Calculated properties

NiFeHfSi2 [I-4m2, #119] by DFT-PBEsol => bulk modulus 199 GPa
Ni5Co3Cu3 [Cm] by EAM (force field) => bulk modulus 167 GPa
SnAgYTe3 [P21/m, #11] by DFT-PBEsol => bulk modulus 44 GPa
Zn4AgAu5 [P4/mmm, #123] by PET-MAD-S 1.6 (machine-learned potential) => bulk modulus 104 GPa
AlCo3 [I4/mmm, #139] by PET-OMat-S (machine-learned potential) => bulk modulus 182 GPa
Zn2Ag2TeO6 [C2/m, #12] by DFT-PBEsol => bulk modulus 81 GPa
Al3RhMg2 [R-3m, #166] by hybrid DFT (HSE06) => bulk modulus 98 GPa
IrRu3Hf4 [I4/mmm, #139] by DFT-PBEsol => bulk modulus 215 GPa
InAu3Cu5 [Imm2, #44] by PET-MAD-S 1.6 (machine-learned potential) => bulk modulus 121 GPa
GaCuPt2 [I4/mmm, #139] by PET-MAD-S 1.6 (machine-learned potential) => bulk modulus 188 GPa
AuPt5Ca6 [Immm, #71] by MACE-MPA-0 (machine-learned potential) => bulk modulus 71 GPa
Y4PtZn2Al [R-3m] by DFT-PBEsol => bulk modulus 79 GPa
Zn2CaSrSi2 [P-3m1, #164] by DFT-PBEsol => bulk modulus 57 GPa
GaAcF6 [R-3m, #166] by DFT-PBEsol => bulk modulus 108 GPa
Ga2SiSe [I-42d, #122] by PET-OMat-S (machine-learned potential) => bulk modulus 55 GPa
CoSc2P [Amm2, #38] by SevenNet-0 (machine-learned potential) => bulk modulus 96 GPa